Computed values

At the OFR2 level, In4PSb3 [No. 160] shows a density of states within about 0.2 eV of the Fermi level of 0.046 states/eV per atom.
At the SOGGA level, Ru2Cu [No. 139] (in the Ru2Pt lattice) shows a density of states within about 0.2 eV of the Fermi level of 0.902 states/eV per atom, a mean Fermi velocity of 4.831 10⁵ m/s, a Drude plasma energy (mean over directions) of 6.797 eV, a Drude plasma energy (in the basal plane) of 7.399 eV, a Drude plasma energy (along c) of 5.396 eV and a resistivity times mean free path, ρλ (mean over directions) of 5.874 10⁻¹⁶ Ω m².
According to DFT (LDA), BaPd2Au [R-3m] has a density of states within about 0.2 eV of the Fermi level of 0.388 states/eV per atom and a mean Fermi velocity of 7.416 10⁵ m/s.
At the optPBE-vdW level, infinite-layer SrCuO2 [P4/mmm] (+0.8% biaxial strain in the (001) plane) shows a density of states within about 0.2 eV of the Fermi level of 0.195 states/eV per atom, a mean Fermi velocity of 6.386 10⁵ m/s, an energy relative to the unstrained cell of 1.601 meV/atom and a mean in-plane stress, positive in tension of 2.513 GPa.
According to DFT-HSE06, CaTiGa [No. 129] (in the CaScGa lattice) has a density of states within about 0.2 eV of the Fermi level of 0.377 states/eV per atom.
According to DFT-PBEsol, CaLu2AlO [P4/mmm] (on the lattice of CaY2AlO) has a density of states within about 0.2 eV of the Fermi level of 0.488 states/eV per atom, a Drude plasma energy (mean over directions) of 3.399 eV, a Drude plasma energy (in the basal plane) of 3.435 eV, a Drude plasma energy (along c) of 3.325 eV, a resistivity times mean free path, ρλ (mean over directions) of 18.86 10⁻¹⁶ Ω m² and a resistivity times mean free path, ρλ (in the basal plane) of 17.67 10⁻¹⁶ Ω m².
At the HSE12s level, TiAl5 [No. 12] shows a density of states within about 0.2 eV of the Fermi level of 0.479 states/eV per atom.
At the DFT-r2SCAN level, CoCuPd8 [No. 65] (at a pressure of 9 GPa) shows a density of states within about 0.2 eV of the Fermi level of 1.032 states/eV per atom, a spin polarisation near the Fermi level of -55.20 % and a largest spin moment on one atom of 2.364 μB.